Within r²SCAN+U, the barium nickel iridium oxide BaNiIrO6 (space group P312) is found to have a bulk over shear modulus of 2.53, a longitudinal sound speed of 5.05 km/s, a transverse sound speed of 2.57 km/s, a mean sound speed of 2.88 km/s, a Debye temperature of 354 K and a minimum lattice thermal conductivity of 0.97 W/(m K). Within r²SCAN+rVV10, scandium sesquitelluride (space group P21/m) is found to have a bulk over shear modulus of 1.65, a longitudinal sound speed of 3.64 km/s, a transverse sound speed of 2.10 km/s, a mean sound speed of 2.34 km/s, a Debye temperature of 224 K and a minimum lattice thermal conductivity of 0.45 W/(m K). intermetallic SrIn2Sn (space group P21/m) was studied in DFT (r2SCAN) (remark: metallic, and in good metals electrons carry most of the heat), where its bulk over shear modulus equals 3.06, its longitudinal sound speed equals 3.00 km/s, its transverse sound speed equals 1.43 km/s, its mean sound speed equals 1.61 km/s, its Debye temperature equals 152 K and its minimum lattice thermal conductivity equals 0.33 W/(m K). the calcium tin ruthenium oxide Ca2SnRuO6 (space group P21/c) was studied in DFT (r2SCAN), where its bulk over shear modulus equals 2.21, its longitudinal sound speed equals 7.11 km/s, its transverse sound speed equals 3.78 km/s, its mean sound speed equals 4.22 km/s, its Debye temperature equals 550 K and its minimum lattice thermal conductivity equals 1.6 W/(m K). Within DFT (r2SCAN), the strontium palladium rhodium oxide SrPd3Rh4O12 (space group Im-3) (remark: metallic, and in good metals electrons carry most of the heat) is found to have a bulk over shear modulus of 2.84, a longitudinal sound speed of 6.60 km/s, a transverse sound speed of 3.23 km/s, a mean sound speed of 3.63 km/s, a Debye temperature of 489 K and a minimum lattice thermal conductivity of 1.5 W/(m K). Within DFT (r2SCAN), La3Ag4Au2 (space group C2/m) (remark: metallic, and in good metals electrons carry most of the heat) is found to have a bulk over shear modulus of 4.16, a longitudinal sound speed of 3.05 km/s, a transverse sound speed of 1.30 km/s, a mean sound speed of 1.47 km/s, a Debye temperature of 151 K and a minimum lattice thermal conductivity of 0.37 W/(m K). intermetallic WAl6 (space group Cmcm) was studied in DFT (r2SCAN) (remark: metallic, and in good metals electrons carry most of the heat), where its bulk over shear modulus equals 1.89, its longitudinal sound speed equals 6.05 km/s, its transverse sound speed equals 3.37 km/s, its mean sound speed equals 3.76 km/s, its Debye temperature equals 437 K and its minimum lattice thermal conductivity equals 1.1 W/(m K). the barium magnesium tin oxide BaMg2Sn2O7 (space group I4/mmm) was studied in DFT (r2SCAN), where its bulk over shear modulus equals 1.59, its longitudinal sound speed equals 6.88 km/s, its transverse sound speed equals 4.02 km/s, its mean sound speed equals 4.46 km/s, its Debye temperature equals 575 K and its minimum lattice thermal conductivity equals 1.6 W/(m K). Within r²SCAN+rVV10, the barium indium aluminum selenide Ba2InAlSe5 (space group Cmc21) is found to have a bulk over shear modulus of 2.43, a longitudinal sound speed of 3.51 km/s, a transverse sound speed of 1.81 km/s, a mean sound speed of 2.03 km/s, a Debye temperature of 198 K and a minimum lattice thermal conductivity of 0.43 W/(m K). Within DFT (r2SCAN), WMo3B4 (space group Imm2) (remark: metallic, and in good metals electrons carry most of the heat) is found to have a bulk over shear modulus of 1.53, a longitudinal sound speed of 7.76 km/s, a transverse sound speed of 4.59 km/s, a mean sound speed of 5.08 km/s, a Debye temperature of 695 K and a minimum lattice thermal conductivity of 2.0 W/(m K). the zirconium iridium gallium germanide Zr3IrGa3Ge2 (space group P-62m) was studied in DFT (r2SCAN) (remark: metallic, and in good metals electrons carry most of the heat), where its bulk over shear modulus equals 5.62, its longitudinal sound speed equals 4.43 km/s, its transverse sound speed equals 1.68 km/s, its mean sound speed equals 1.91 km/s, its Debye temperature equals 219 K and its minimum lattice thermal conductivity equals 0.65 W/(m K). Within DFT (r2SCAN), intermetallic MgTiCu4Ga2 (space group P4/mmm) (remark: metallic, and in good metals electrons carry most of the heat) is found to have a bulk over shear modulus of 2.73, a longitudinal sound speed of 5.07 km/s, a transverse sound speed of 2.52 km/s, a mean sound speed of 2.82 km/s, a Debye temperature of 353 K and a minimum lattice thermal conductivity of 0.99 W/(m K). Within DFT (r2SCAN), intermetallic Cu5Zn4 (space group I4/mmm) (remark: metallic, and in good metals electrons carry most of the heat) is found to have a bulk over shear modulus of 3.44, a longitudinal sound speed of 4.63 km/s, a transverse sound speed of 2.12 km/s, a mean sound speed of 2.39 km/s, a Debye temperature of 307 K and a minimum lattice thermal conductivity of 0.92 W/(m K). intermetallic SrMgCuGa2 (space group Imm2) was studied in DFT (r2SCAN) (remark: metallic, and in good metals electrons carry most of the heat), where its bulk over shear modulus equals 1.74, its longitudinal sound speed equals 4.46 km/s, its transverse sound speed equals 2.55 km/s, its mean sound speed equals 2.83 km/s, its Debye temperature equals 306 K and its minimum lattice thermal conductivity equals 0.70 W/(m K). Within DFT (r2SCAN), AgSnO(AsO4) (space group C2/c) is found to have a bulk over shear modulus of 2.71, a longitudinal sound speed of 5.00 km/s, a transverse sound speed of 2.49 km/s, a mean sound speed of 2.79 km/s, a Debye temperature of 352 K and a minimum lattice thermal conductivity of 1.0 W/(m K). AgCuCdSiTe4 (space group I-4) was studied in r²SCAN+rVV10, where its bulk over shear modulus equals 2.81, its longitudinal sound speed equals 3.63 km/s, its transverse sound speed equals 1.78 km/s, its mean sound speed equals 2.00 km/s, its Debye temperature equals 193 K and its minimum lattice thermal conductivity equals 0.42 W/(m K). C10H8N2S (space group P-1) was studied in r²SCAN+rVV10, where its bulk over shear modulus equals 1.86, its longitudinal sound speed equals 3.82 km/s, its transverse sound speed equals 2.14 km/s, its mean sound speed equals 2.38 km/s, its Debye temperature equals 329 K and its minimum lattice thermal conductivity equals 0.97 W/(m K). Within DFT (r2SCAN), the titanium iridium nitride Ti6IrN (space group P-1) (remark: metallic, and in good metals electrons carry most of the heat) is found to have a bulk over shear modulus of 1.90, a longitudinal sound speed of 6.25 km/s, a transverse sound speed of 3.47 km/s, a mean sound speed of 3.87 km/s, a Debye temperature of 469 K and a minimum lattice thermal conductivity of 1.2 W/(m K). Within DFT (r2SCAN), the vanadium aluminum carbide V5Al2C3 (space group R-3m) (remark: metallic, and in good metals electrons carry most of the heat) is found to have a bulk over shear modulus of 1.32, a longitudinal sound speed of 8.89 km/s, a transverse sound speed of 5.46 km/s, a mean sound speed of 6.02 km/s, a Debye temperature of 800 K and a minimum lattice thermal conductivity of 2.2 W/(m K). BaLaAuSe2S (space group Cmcm) was studied in r²SCAN+rVV10, where its bulk over shear modulus equals 1.86, its longitudinal sound speed equals 3.66 km/s, its transverse sound speed equals 2.05 km/s, its mean sound speed equals 2.28 km/s, its Debye temperature equals 226 K and its minimum lattice thermal conductivity equals 0.48 W/(m K). intermetallic LaPtAuAl2 (space group P4/nmm) was studied in DFT (r2SCAN) (remark: metallic, and in good metals electrons carry most of the heat), where its bulk over shear modulus equals 3.59, its longitudinal sound speed equals 4.04 km/s, its transverse sound speed equals 1.82 km/s, its mean sound speed equals 2.05 km/s, its Debye temperature equals 224 K and its minimum lattice thermal conductivity equals 0.58 W/(m K). CoPd5P (space group P4/mmm) was studied in DFT (r2SCAN) (remark: metallic, and in good metals electrons carry most of the heat), where its bulk over shear modulus equals 2.78, its longitudinal sound speed equals 5.12 km/s, its transverse sound speed equals 2.52 km/s, its mean sound speed equals 2.83 km/s, its Debye temperature equals 345 K and its minimum lattice thermal conductivity equals 0.95 W/(m K). the lanthanum palladium scandium selenide LaPdScSe3 (space group P21/m) was studied in DFT (r2SCAN), where its bulk over shear modulus equals 2.66, its longitudinal sound speed equals 4.06 km/s, its transverse sound speed equals 2.03 km/s, its mean sound speed equals 2.28 km/s, its Debye temperature equals 239 K and its minimum lattice thermal conductivity equals 0.56 W/(m K). ScNiRuZn (space group Pmmm) was studied in DFT (r2SCAN) (remark: metallic, and in good metals electrons carry most of the heat), where its bulk over shear modulus equals 2.21, its longitudinal sound speed equals 5.59 km/s, its transverse sound speed equals 2.97 km/s, its mean sound speed equals 3.32 km/s, its Debye temperature equals 410 K and its minimum lattice thermal conductivity equals 1.1 W/(m K).